Simulation summary

Calculations on the band of the Si-O stretch of OH bonded to In and Si (one mode per cell) at the reacting site after the step O-SiMe3* + InMe3 → O-InMe2* + SiMe4 (earlier: SiMe3(NMe2) binds at O-H and loses NMe2 as HNMe2) on hydroxylated (101) face of α-cristobalite SiO2 with 4.9 OH nm⁻² present as single silanols (1.6 nm² cell) with rev-vdW-DF2 (remark: the product may have lower forms) yield a d_avg of the bonds involved in the stretching mode of 1.672 angstrom.